First-principles data

Q: What does r²SCAN+rVV10 give for BiAc₃S₃ in P2₁3, no. 198?
A: The density is 7.91 g/cm^3, the decomposition energy (negative if stable) is 82 meV/atom and the cohesive energy E_c is 5.44 eV/atom.

Q: What does r²SCAN+U give for V₃CrZn₄Mg₂₄O₃₂ in P4/mmm, no. 123?
A: The density is 4.26 g/cm^3 and the decomposition energy (negative if stable) is 68 meV/atom.